Q: What does PBE0@PBE give for the (010) facet of ordered Rb0.4K0.6Cl (space group C2/m) (d_slab = 5.3 Å)?
A: The calculated E_g (direct) is 6.198 eV.

Q: What does PBE give for a (110) slab of ZnPtSc2 (with a thickness of about 9 Å)?
A: The calculated band gap E_g is 0.0 eV.